Computed values

Task: estimate the rev-vdW-DF2 with HSE06 band edges result for W_i in zinc selenide (Δμi = 0 for all elements, relative to the elemental phases) (remark: a lower state may be missing; not checked against measurements).
Answer: defect formation enthalpy with the Fermi energy at midgap 5.32 eV and stable charge state q at midgap EF 2 e

Q: What does r²SCAN with HSE06 band edges give for B_O in zirconia in P42/nmc (Δμi = 0 for all elements, relative to the elemental phases) (remark: an unsure finite-size correction; not checked against measurements)?
A: The defect formation enthalpy with the Fermi energy at midgap is 0.48 eV and the stable charge state q at midgap EF is 5 e.

Task: estimate the HSE06 result for P_Si in 3C-silicon carbide (Δμi = 0 for all elements, relative to the elemental phases) (remark: not checked against measurements).
Answer: defect formation enthalpy with the Fermi energy at midgap 0.32 eV, stable charge state q at midgap EF 1 e and formation energy at the VBM for charge state +1 -0.80 eV

Task: estimate the r²SCAN with HSE06 band edges result for W_Al in YAG (YAG) (16a site, 6-fold coordinated by O, average neighbour distance 1.92 Å, with elemental reservoirs) (remark: not checked against measurements).
Answer: defect formation enthalpy with the Fermi energy at midgap 4.17 eV and stable charge state q at midgap EF 2 e

Q: What does rev-vdW-DF2 with HSE06 band edges give for interstitial H in h-BN in P63/mmc (with the pure elements as reservoirs) (remark: not checked against measurements)?
A: The defect formation enthalpy with the Fermi energy at midgap is 1.94 eV and the stable charge state q at midgap EF is 1 e.

Q: What does r²SCAN+rVV10 with HSE06 band edges give for W_i in rhombohedral molybdenum disulfide (Δμi = 0 for all elements, relative to the elemental phases) (remark: a lower state may be missing; not checked against measurements)?
A: The defect formation enthalpy with the Fermi energy at midgap is 3.90 eV and the stable charge state q at midgap EF is 1 e.

Task: estimate the HSE06 result for Sb_Se in GeAsSe in Pnna (Δμi = 0 for all elements, relative to the elemental phases) (remark: not checked against measurements).
Answer: defect formation enthalpy with the Fermi energy at midgap 1.65 eV, stable charge state q at midgap EF 0.00 e, formation energy at the VBM for charge state +1 0.94 eV, formation energy at the VBM for charge state 0 1.65 eV and formation energy at the VBM for charge state -1 3.08 eV

Task: estimate the r²SCAN+rVV10 with HSE06 band edges result for Hf_In in ordered In0.75Al0.25As in P-43m (atomically ordered alloy, each species in equilibrium with its pure elemental phase) (remark: not checked against measurements).
Answer: defect formation enthalpy with the Fermi energy at midgap -0.24 eV and stable charge state q at midgap EF 1 e

Task: estimate the HSE06 result for Zn_Sn in α-tin monoxide (Δμi = 0 for all elements, relative to the elemental phases) (remark: an unsure finite-size correction; not checked against measurements).
Answer: defect formation enthalpy with the Fermi energy at midgap 0.13 eV, stable charge state q at midgap EF 0.00 e and formation energy at the VBM for charge state 0 0.13 eV

Task: estimate the HSE06 result for F_O in ordered Hf0.5Zr0.5O2 in P21 (chemically ordered alloy, host site 2a with 2 Zr/1 Hf/1 O coordination, d_avg = 2.21 Å, Δμ = 0 relative to the pure elements) (remark: not checked against measurements).
Answer: defect formation enthalpy with the Fermi energy at midgap -0.96 eV, stable charge state q at midgap EF 1 e, formation energy at the VBM for charge state +1 -3.84 eV, formation energy at the VBM for charge state 0 1.43 eV and formation energy at the VBM for charge state -1 6.83 eV

Task: estimate the HSE06 result for Hf on Si's site in α-Si3N4 in P31c (on the 6c site with 4 N neighbours at a mean 1.74 Å, with the pure elements as reservoirs) (remark: a hybrid suits this metal reservoir poorly; not checked against measurements).
Answer: defect formation enthalpy with the Fermi energy at midgap 0.37 eV, stable charge state q at midgap EF 0.00 e, formation energy at the VBM for charge state 0 0.37 eV, formation energy at the VBM for charge state -1 5.60 eV, formation energy at the VBM for charge state -2 11.08 eV and formation energy at the VBM for charge state -3 16.65 eV

Q: What does r²SCAN+rVV10 with HSE06 band edges give for As_In in indium antimonide (Δμi = 0 for all elements, relative to the elemental phases) (remark: an unsure finite-size correction; a lower state may be missing; not checked against measurements)?
A: The defect formation enthalpy with the Fermi energy at midgap is 1.53 eV and the stable charge state q at midgap EF is 1 e.

Task: estimate the HSE06 result for In_Ta in B-tantalum pentoxide (Δμi = 0 for all elements, relative to the elemental phases) (remark: a hybrid suits this metal reservoir poorly; not checked against measurements).
Answer: defect formation enthalpy with the Fermi energy at midgap 6.58 eV, stable charge state q at midgap EF -2 e, formation energy at the VBM for charge state 0 9.14 eV, formation energy at the VBM for charge state -1 10.08 eV and formation energy at the VBM for charge state -2 11.34 eV

Q: What does rev-vdW-DF2 with HSE06 band edges give for Li_i in α-gallium oxide (Δμi = 0 for all elements, relative to the elemental phases) (remark: a lower state may be missing; not checked against measurements)?
A: The defect formation enthalpy with the Fermi energy at midgap is -1.78 eV and the stable charge state q at midgap EF is 1 e.

Q: What does HSE06 give for Ge_As in alpha-arsenic triselenide (4e site, 3 × Se at avg. 2.42 Å, all Δμ = 0 vs. the pure elements) (remark: not checked against measurements)?
A: The defect formation enthalpy with the Fermi energy at midgap is 0.24 eV, the stable charge state q at midgap EF is -1 e, the formation energy at the VBM for charge state +1 is -0.39 eV and the formation energy at the VBM for charge state -1 is 1.27 eV.

Task: estimate the r²SCAN with HSE06 band edges result for interstitial W in monoclinic HfO2 in P21/c (with the pure elements as reservoirs) (remark: a lower state may be missing; an unsure finite-size correction; not checked against measurements).
Answer: defect formation enthalpy with the Fermi energy at midgap 5.08 eV and stable charge state q at midgap EF 3 e

Task: estimate the r²SCAN+rVV10 with HSE06 band edges result for Ti on W's site in 2H-WSe2 in P63/mmc (with the pure elements as reservoirs) (remark: not checked against measurements).
Answer: defect formation enthalpy with the Fermi energy at midgap -1.40 eV and stable charge state q at midgap EF -1 e

Task: estimate the r²SCAN with HSE06 band edges result for B on Ti's site in rhombohedral BaTiO3 in R3m (with the pure elements as reservoirs) (remark: not checked against measurements).
Answer: defect formation enthalpy with the Fermi energy at midgap 4.63 eV and stable charge state q at midgap EF -1 e

Q: What does r²SCAN with HSE06 band edges give for Ta_Y in C-type yttrium oxide (at the 24d position, 6 × O at ⟨d⟩ = 2.28 Å, all Δμ = 0 relative to the elements) (remark: not checked against measurements)?
A: The defect formation enthalpy with the Fermi energy at midgap is 1.10 eV and the stable charge state q at midgap EF is 2 e.

Task: estimate the r²SCAN with HSE06 band edges result for an erbium atom occupying a germanium lattice site in ordered Ge0.25Si0.75 in P-4m2, No. 115 (chemically ordered alloy, elemental reservoirs (Δμ_i = 0 for all species)) (remark: not converged with the cell's size; the guest's 4f shell is frozen; not checked against measurements).
Answer: defect formation enthalpy with the Fermi energy at midgap 2.37 eV and stable charge state q at midgap EF -1 e

Task: estimate the rev-vdW-DF2 with HSE06 band edges result for La_Zn in zinc oxide (Δμi = 0 for all elements, relative to the elemental phases) (remark: not converged with the cell's size; not checked against measurements).
Answer: defect formation enthalpy with the Fermi energy at midgap -4.05 eV and stable charge state q at midgap EF 1 e

Q: What does rev-vdW-DF2 with HSE06 band edges give for interstitial P in Dy2O3 in Ia-3 (with the pure elements as reservoirs) (remark: a lower state may be missing; an unsure finite-size correction; the guest's 4f shell is frozen; not checked against measurements)?
A: The defect formation enthalpy with the Fermi energy at midgap is 2.53 eV and the stable charge state q at midgap EF is 3 e.

Task: estimate the HSE06 result for Sr_Al in alpha-alumina (Δμi = 0 for all elements, relative to the elemental phases) (remark: a lower state may be missing; not checked against measurements).
Answer: defect formation enthalpy with the Fermi energy at midgap 4.58 eV, stable charge state q at midgap EF -1 e, formation energy at the VBM for charge state +1 6.30 eV, formation energy at the VBM for charge state 0 7.36 eV and formation energy at the VBM for charge state -1 8.63 eV

Q: What does rev-vdW-DF2 with HSE06 band edges give for Ag_i in bixbyite indium oxide (Δμi = 0 for all elements, relative to the elemental phases) (remark: a lower state may be missing; not checked against measurements)?
A: The defect formation enthalpy with the Fermi energy at midgap is 2.26 eV and the stable charge state q at midgap EF is 1 e.

Task: estimate the HSE06 result for Ni_i in zinc-blende Ge0.5Si0.5 (Δμi = 0 for all elements, relative to the elemental phases) (remark: a lower state may be missing; a hybrid suits this metal reservoir poorly; not checked against measurements).
Answer: defect formation enthalpy with the Fermi energy at midgap 0.93 eV, stable charge state q at midgap EF 0.00 e, formation energy at the VBM for charge state +1 0.87 eV and formation energy at the VBM for charge state 0 0.93 eV

Q: What does r²SCAN with HSE06 band edges give for Cu_i in ordered PbZr0.5Ti0.5O3 in R3m (Δμi = 0 for all elements, relative to the elemental phases) (remark: a lower state may be missing; not checked against measurements)?
A: The defect formation enthalpy with the Fermi energy at midgap is 1.69 eV and the stable charge state q at midgap EF is 1 e.

Task: estimate the r²SCAN with HSE06 band edges result for As on Al's site in ScAl7N8 in Cm (an ordered alloy, on the 2a site with 4 N neighbours at a mean 1.91 Å, with the pure elements as reservoirs) (remark: not checked against measurements).
Answer: defect formation enthalpy with the Fermi energy at midgap 5.31 eV and stable charge state q at midgap EF 2 e

Task: estimate the rev-vdW-DF2 with HSE06 band edges result for F_i in zinc-blende boron phosphide in F-43m (Δμi = 0 for all elements, relative to the elemental phases) (remark: a lower state may be missing; not checked against measurements).
Answer: defect formation enthalpy with the Fermi energy at midgap 1.54 eV and stable charge state q at midgap EF 1 e

Task: estimate the rev-vdW-DF2 with HSE06 band edges result for P_Zr in zircon (ZrSiO4) (Δμi = 0 for all elements, relative to the elemental phases) (remark: not checked against measurements).
Answer: defect formation enthalpy with the Fermi energy at midgap 9.49 eV and stable charge state q at midgap EF -1 e

Task: estimate the rev-vdW-DF2 with HSE06 band edges result for Si_O in cuprite (cuprous oxide) (Δμi = 0 for all elements, relative to the elemental phases) (remark: not checked against measurements).
Answer: defect formation enthalpy with the Fermi energy at midgap 3.39 eV and stable charge state q at midgap EF 0.00 e

Q: What does rev-vdW-DF2 with HSE06 band edges give for Cr_i in ordered GeSe0.75S0.25 in P-1 (atomically ordered alloy, each species in equilibrium with its pure elemental phase) (remark: a lower state may be missing; not checked against measurements)?
A: The defect formation enthalpy with the Fermi energy at midgap is 1.40 eV and the stable charge state q at midgap EF is 1 e.

Q: What does HSE06 give for W_Ga in gallium phosphide (Δμi = 0 for all elements, relative to the elemental phases) (remark: a hybrid suits this metal reservoir poorly; not checked against measurements)?
A: The defect formation enthalpy with the Fermi energy at midgap is 3.23 eV, the stable charge state q at midgap EF is 0.00 e, the formation energy at the VBM for charge state +1 is 2.20 eV, the formation energy at the VBM for charge state 0 is 3.23 eV and the formation energy at the VBM for charge state -1 is 4.75 eV.